Calculated properties

Cs$_{2}$SrCl$_{4}$ in I4/mmm was studied in r²SCAN, where its shear modulus equals 8 GPa and its Young's modulus equals 20 GPa.
Cu$_{2}$CdGeTe$_{2}$S$_{2}$ in C2 was studied in r²SCAN, where its shear modulus equals 26 GPa and its Young's modulus equals 67 GPa.
åkermanite-type Sr$_{2}$CoSi$_{2}$O$_{7}$ was studied in r²SCAN+U, where its shear modulus equals 43 GPa and its Young's modulus equals 112 GPa.
Within r²SCAN, ZrBeB in P$\bar{6}$m2 is found to have a shear modulus of 162 GPa and a Young's modulus of 372 GPa.
orthorhombic PtGe was studied in r²SCAN, where its shear modulus equals 63 GPa and its Young's modulus equals 167 GPa.
HfNiAl in P$\bar{6}$2m was studied in r²SCAN, where its shear modulus equals 79 GPa and its Young's modulus equals 203 GPa.
KNa3Al4Se6 in C2/m was studied in r²SCAN+rVV10, where its shear modulus equals 22 GPa and its Young's modulus equals 53 GPa.
Within r²SCAN+rVV10, TaNb$_{5}$C$_{4}$ in C2/m is found to have a shear modulus of 142 GPa and a Young's modulus of 360 GPa.
Within r²SCAN, Nd$_{5}$Ni$_{6}$In$_{11}$ in Cmmm is found to have a shear modulus of 44 GPa and a Young's modulus of 113 GPa.
YPd$_{2}$Si$_{2}$ in I4/mmm was studied in r²SCAN+rVV10, where its shear modulus equals 61 GPa and its Young's modulus equals 161 GPa.
Within r²SCAN, La3Ag8Al3 in C2/m is found to have a shear modulus of 26 GPa and a Young's modulus of 70 GPa.
LiLa$_{8}$Hf$_{15}$Ir$_{16}$ in P$\bar{4}$m2 was studied in GGA-PBEsol, where its shear modulus equals 27 GPa and its Young's modulus equals 75 GPa.
Within r²SCAN+U, Cu$_{5}$O$_{2}$(PO$_{4}$)$_{2}$ in P$\bar{1}$ is found to have a shear modulus of 41 GPa and a Young's modulus of 105 GPa.
AuHg in P63/mmc was studied in r²SCAN, where its shear modulus equals 11 GPa and its Young's modulus equals 33 GPa.
C$_{2}$H$_{2}$N$_{6}$ in P2$_{1}$/c was studied in r²SCAN+rVV10, where its shear modulus equals 13 GPa and its Young's modulus equals 34 GPa.
BaNd$_{2}$CoO$_{5}$ in Immm was studied in r²SCAN+U, where its shear modulus equals 58 GPa and its Young's modulus equals 152 GPa.